{"compound": "Ba4AgAu3Sb4", "space_group": "C2", "method": "MS-PBEl", "remark": "doubtful: it includes the strain energy of another functional's geometry", "mixing enthalpy with respect to I41md BaAgSb and I41md BaAuSb [meV/atom]": 1.133}